We ran ωB97M-V//ωB97X-D3(BJ) on the gas-phase dissociative ionization e⁻ + La(vinyl)Cl2 → La(vinyl)Cl⁺ + Cl + 2 e⁻ (remark: not checked against measurements) and found that its thermodynamic energy threshold E_thr at 0 K is 10.74 eV.

When the gas-phase reaction InCl2(Me-amd) → InCl(Me-amd) + Cl (Me-amd: N,N'-dimethylacetamidinato) is calculated with CCSD(T)//PBE0-D3(BJ) (remark: not checked against measurements), the ΔH_diss(298 K) of the bond is 390.1 kJ mol⁻¹.

We ran GGA-PBEsol on Al-site Cl at the commensurate RuAl(110)/3C-SiC(111) heterointerface, Si-terminated on the SiC side (Γ = 1/1.64 atoms/nm², 13:20 interface supercell, twisted by 16.1°, SiC lattice strained 0.8% and -1.3%) (remark: the same calculation in r2SCAN missed its lab check; an idealized interface, with no sites tried inside the SiC) and found that its change in Griffith work of interfacial separation per solute atom (Rice-Wang, negative if embrittling), solute on the RuAl fracture surface is -0.95 eV.

When gaseous FeCl(CO)3 (name: tricarbonylchloroiron) is calculated with ωB97M-V//ωB97X-D3(BJ) (remark: a ground state's spin is unsure), the electronic energy difference E(quartet) − E(doublet) is -0.09 eV.

We ran r²SCAN+rVV10 on rutile TiO2 with 4 Ga for Ti and 4 Sb for Ti in 8 formula units (lowest arrangement found, stress-free, space group P-421m, the ideal rutile cell's axes a ≤ b) (remark: not checked against measurements) and found that its a is 4.597 Å, its unit-cell dimension b is 4.597 Å, its c-axis length is 3.050 Å and its cell volume per formula unit is 32.23 Å3.

When a Ru-for-Al substitution (Ru_Al) in niobium trialuminide [I4/mmm, no. 139] (Al on 2b sites, Al3Ti prototype (D0_22)) is calculated with PBEsol + defect scattering theory (remark: not checked against measurements; only the initial slope, as a whole at.% may add far less), the direction-averaged residual resistivity per atomic percent in the dilute limit is 225 μΩ cm per at.%.

When the etch step *AlBr + *Br → AlBr2(g) (the Al is an adatom, and takes Br from the terrace) on NiAl(110) with 1.1 Br per nm² on its terrace (0.92 nm² cell) is calculated with rev-vdW-DF2//r²SCAN+rVV10 (remark: not checked against measurements), the E_rxn to the adsorbed product state is -0.22 eV.

We ran GGA-PBEsol on the coincidence interface of Al-terminated θ-CuAl2(001) with TiN(001) (periodic interface cell with 1:4 surface cells, 0° between the lattices, TiN strain 0.3% × 0.3%) (remark: not checked against measurements; an idealized interface) and found that its work of cleavage in CuAl2, interfacial layer retained at the interface is 2.68 J/m^2.

We ran ωB97M-V/SMD//B3LYP-D4 on acidic Si–O hydrolysis (cluster: Si(OH)3-OSi(OH)3, model for: SiO2, etchant: aq. H3O⁺) (4 extra explicit H2O, [etchant] = 1 M, associative pathway) (remark: this method missed its lab check; probably too high, as the hydronium must stay beside the bond) and found that its electronic part (gas phase) of the Gibbs activation barrier at 25 °C is -57.3 kJ mol⁻¹, its continuum solvation contribution to the Gibbs energy of activation at 25 °C is 64.0 kJ mol⁻¹, its contribution of the zero-point energy change to the free energy of activation at 25 °C is 12.9 kJ mol⁻¹, its ΔH‡_thermal (25 °C, excl. ZPE) is -5.7 kJ mol⁻¹ and its −TΔS‡ at 25 °C is 67.0 kJ mol⁻¹.

When K adatom defect on a suspended 1T-PtSe2 monolayer is calculated with r²SCAN+rVV10 + SOC (remark: depends on the cell's size; such values missed their lab check), the charge-state transition level (0/+1) referenced to the VBM is 1.02 eV, the charge-state transition level (0/+1) under the CBM is 0.38 eV, the vacuum-aligned ε(+1/0) is -4.73 eV, the charge-state transition level (-1/0) referenced to the VBM is 1.74 eV, the charge-state transition level (-1/0) under the CBM is -0.34 eV and the vacuum-aligned ε(0/-1) is -4.01 eV.

We ran DD-r²SCAN on a Co-for-Hf substitution (Co_Hf) in ordered Hf0.5Zr0.5O2 [Pc, no. 7] (spin-polarized, total moment 3 μB at charge state -2 and 2 μB at charge state -3) and found that its ΔQ (-2/-3) is 4.23 amu^½ Å and its ΔR_max between charge states -2 and -3 is 0.45 Å.

When a 6-atom Rh cluster on α-cristobalite SiO2(101) with 4.9 F per nm² (lowest form found, unreacted with the surface) is calculated with r²SCAN+rVV10 (remark: this method missed its lab check), the E/atom above the bulk metal is 2.70 eV and the cohesive energy per atom of the adsorbed cluster, including its bonding to the surface, vs. free atoms (positive = bound) is 3.09 eV.

We ran LC-ωPBE-D3(BJ)/SMD//B3LYP-D4 on aqueous-phase Si–O bond scission in the SiO2 cluster model Si(OSiH3)F2-OSiH3 by CH3COOH (3 extra explicit H2O, [etchant] = 1 M, associative pathway) (remark: this method missed its lab check; the change with temperature is unreliable) and found that its log10 of the reaction rate per bond in 1/s from the Eyring equation at 80 °C with 1 M etchant is -1.0.

We ran r²SCAN with a full core hole on an O atom (neighbours Zn at 1.89 Å (which has 4 O), In at 2.22 Å (6 O), In at 2.23 Å (6 O), In at 2.27 Å (6 O)) in amorphous form of InGaZnO4 (quenched structure 8, no defects, broadening of 1 eV, energy axis shifted so the ZnO peak matches experiment) (remark: not checked against measurements; a learned potential made the glass) and found that its O K-edge XAS peak cross-section (1st of 4 peaks) is 1.38 Mb, its σ_peak (O K-edge, 2nd of 4 peaks) is 0.91 Mb, its absolute height of the 3rd of 4 oxygen K-edge absorption peaks is 0.51 Mb and its cross section at the 4th of 4 maxima in the O K-edge XANES is 0.32 Mb.

We ran r²SCAN+rVV10 on wurtzite-structure AlN containing 25 at.% calcium and 12.5 at.% tantalum relative to total cations (zero stress, single Al30Ca12Ta6N48 SQS, homogeneous polarization switching via the nonpolar h-BN-like phase) and found that its transition-state volume per cation is 23.51 Å3, its saddle-point c/a ratio is 1.247 and its calculated bandgap (at the transition state) is 1.4 eV.

We ran RPBE//r²SCAN+rVV10 on the reaction Sn(CF3COO)* + CF3COOH(g) → Sn(CF3COO)2* + H* (on O) at a top Sn atom (originally bonded to 5 O) on uncovered (110) surface of SnO2 in the rutile structure (in-plane supercell area: 1.29 nm2) (remark: not checked against measurements; a state may be metastable; sensitive to the slab's thickness) and found that its reaction energy of ligand uptake is 0.29 eV.

When a Ga atom (neighbours O at 1.83, 1.85, 1.87 and 1.88 Å; nearest metal In at 2.95 Å) in amorphous 2:1:1 indium-gallium-zinc oxide (no defects, quench #3) is calculated with HSE06 ΔSCF on r²SCAN geometries (remark: not checked against measurements; a learned potential made the glass), the Ga 2p core-level shift (CLS) from the mean Ga binding energy in the pristine film is 0.43 eV.

We ran ωB97M-V//ωB97X-D3(BJ) on gaseous CHFC (remark: not checked against measurements) and found that its AEA is 1.69 eV.

We ran GGA-PBEsol on diffusion of the As_Si-V_Si complex in C54 titanium disilicide (path: the lowest for long-range travel along one line) (remark: a rival form or path lies close; not checked against measurements) and found that its migration barrier at a hydrostatic volumetric strain of -1.5% is 0.956 eV, its migration barrier at a hydrostatic volumetric strain of +1.5% is 0.851 eV, its migration energy at -2% biaxial strain in the (001) plane is 1.038 eV, its migration energy at +2% biaxial strain in the (001) plane is 0.782 eV, its migration energy at -1% strain under uniaxial stress along [100] is 0.922 eV and its migration energy at +1% strain under uniaxial stress along [100] is 0.880 eV.

We ran r²SCAN on Co diffusing by the vacancy mechanism in molybdenum mononitride [Pnma, no. 62] (substituting for Mo, with an Mo vacancy partner, cell setting b < c < a, rich conditions bounded by the elemental phases or by spontaneous vacancy formation, other compounds neglected) (remark: this method missed its lab check; the perfect host can distort, which makes this less sure; diffusion in real samples may be far faster) and found that its activation energy of diffusion with equilibrium vacancies, Mo-rich is 3.29 eV and its activation energy of diffusion with equilibrium vacancies, N-rich is 2.27 eV.

When an In atom (bonded to 6 O; 3.60 Å from the defect) at an O vacancy holding one H (charge +1; as H on metal; the missing O was bonded to 3 In and 1 Zn; nearest metals In at 2.0 Å, Zn at 2.5 Å, In at 2.6 Å, In at 2.8 Å and In at 3.0 Å) in indium zinc oxide (amorphous, 5 In per 1 Zn) is calculated with r²SCAN (remark: such values missed their lab check, which had only other elements; a learned potential made the glass; the sign means little, as η is near 1), the quadrupole coupling constant C_Q of ¹¹⁵In is -202 MHz and the electric-field-gradient (EFG) asymmetry η is 0.92.

When thermal ALD of NiSi2 on Si-terminated NiSi2(111) from Ni(tmeda)Cl2, then Si3H8 (doses: 10 Pa for 2 s then 100 Pa for 10 s, with 5 s purges, tmeda: tetramethylethylenediamine) is calculated with a mean-field microkinetic model on r²SCAN+rVV10//rev-vdW-DF2 (worse than guessing on published processes) (remark: this model missed its lab check; growth from the precursor alone may be false; the model has no sink for the precursor's carbon, so any that stays limits growth; no sign that the precursor is stable; some by-products' volatility is assumed; the precursor may be bound too weakly, as this method favours another spin; saturation is unsure, as dense layers rebuild the surface; a dose's limit may be the assumed depth at some temperatures), the upper temperature limit of the ALD window (scanned from 50 to 400 °C) is 400 °C.

We ran transition-state theory on r²SCAN+rVV10 (no better than guessing on published processes) on the initial uptake of HfCl4 after the inhibitor butanoic acid (100 Pa; a full layer wherever it stays) on bare W(110) vs. amorphous Si3N4, NH2 and NH densities 4.3 and 4.3 nm⁻² (10 Pa precursor partial pressure) (remark: this method missed its lab check on sticking probabilities; first steps on ideal surfaces, not a film's selectivity; one patch of a glass that a learned potential made; the limits are for a further step that takes 1 s or no time; the slab has a lower form; this approach missed its lab check on selectivity; uptake on Si3N4 is rough; uptake on W(110) is rough) and found that its lower limit of log_10[R_uptake(W(110))/R_uptake(Si3N4)] at 150 °C is 2.8, its lower limit of log_10[R_uptake(W(110))/R_uptake(Si3N4)] at 250 °C is -0.1, its lower limit of log_10[R_uptake(W(110))/R_uptake(Si3N4)] at 350 °C is -2.0, its upper limit of log10(R_W(110)/R_Si3N4) for uptake at 150 °C is 8.5, its upper limit of log10(R_W(110)/R_Si3N4) for uptake at 250 °C is 7.9 and its upper limit of log10(R_W(110)/R_Si3N4) for uptake at 350 °C is 7.2.

We ran PBE0-D3(BJ)//ωB97X-D3(BJ) on the gas-phase electron-impact dissociative ionization C6F12O + e⁻ → CF3CF2C(O)C(CF3)2⁺ (rearranged) + F + 2e⁻ (parent molecule: perfluoro(2-methyl-3-pentanone)) and found that its thermodynamic energy threshold E_thr at 0 K is 12.47 eV.

When an extra Sn atom in amorphous Al2O3 (charge +3, Fermi level at mid-gap, mean over cells' lowest sites) is calculated with r²SCAN+rVV10 on r²SCAN geometries (remark: not checked against measurements; a learned potential made the glass), the formation energy in the Sn-rich limit (bulk Sn reference) is 2.73 eV and the solution energy (atomic Sn reference) is -0.66 eV.

When unsupported defect-free hexagonal BL SiO2 carrying a single helium atom (in its well within the opening) is calculated with r²SCAN+rVV10, the magnetic moment from the integrated net spin density is 0.00 Bohr magnetons.

We ran HSE on interstitial H in Si2N2O [Cmc21] (charge 0, spin 1/2, about Cs symmetry, nucleus: O with 2 Si at 1.62 Å, 2.44 Å from the atom with the most spin) (remark: this charge is never the stable one) and found that its integrated p spin density inside the atomic PAW sphere is 0.015 electrons.

When a Ga atom (neighbours O at 1.80, 1.82, 1.84 and 1.88 Å; nearest metal Ga at 3.01 Å; 4.89 Å from the defect) at an O vacancy (charge +1; the missing O was bonded to 3 Ga; nearest metals Ga at 1.8 Å, Ga at 2.1 Å, Ga at 2.6 Å, Ga at 3.1 Å and Ga at 3.1 Å) in amorphous Ga-Zn oxide (Ga:Zn = 5:1) is calculated with r²SCAN (remark: a learned potential made the glass; this form is never the stable one in HSE06), the spin-up minus spin-down s-electron count in the atomic PAW sphere is 0.001 electrons, the p component of the local spin magnetization in the PAW sphere is 0.001 electrons and the net spin of d character in the atom's projector augmented-wave sphere is 0.001 electrons.

We ran PBEsol ΔSCF on r²SCAN+rVV10 geometries on an O atom (in C2F3O2; bonded to C) of reacted CF3COOH (split into C2F3O2 (on Si) and H (on N)) on amorphous Si3N4 with 4.3 NH2 and 4.3 NH per nm² (coverage 0.86 per nm²) (remark: its lab check passed, but had no case like this; one small patch, and a learned potential made the glass; the surface is metastable, as it has a lower form; other products may be lower; less sure, as electrons probably drifted into a level that the hole pulls down) and found that its O 1s binding energy (referenced to the vacuum level of the adsorbate-free surface, calibrated to one measured line) is 537.05 eV.

When the reaction HCOOH* → CHOH* + O* on Rh(211) precovered with 1.7 hfac per nm² (1.78 nm² cell, hfac: hexafluoroacetylacetonate) is calculated with r²SCAN+rVV10//rev-vdW-DF2 (remark: the same calculation in rev-vdW-DF2 missed its lab check on clean surfaces' barriers; the search may have missed a lower arrangement of the layer; the slab's lower magnetic state isn't used; the clean surface's cell may differ in width), the transition-state energy relative to that on the clean surface, both referenced to the gas phase is 0.09 eV.

Experiment gives V5Si3 (I4/mcm) a formation enthalpy of -400 kJ/mol (298 K). We ran r²SCAN+rVV10//rev-vdW-DF2 on W5Si3-type pentavanadium trisilicide and found that its enthalpy of formation is -0.6 eV atom⁻¹.

When the reaction Ir(CH2CHCHCH2)(Cp)* → Ir(CH2CHCCH2)(Cp)* + H* on Ir(211) is calculated with optB88-vdW//rev-vdW-DF2 (remark: this method puts whole depositions too far uphill), the ΔE of reaction with adsorbates at infinite separation is -1.24 eV.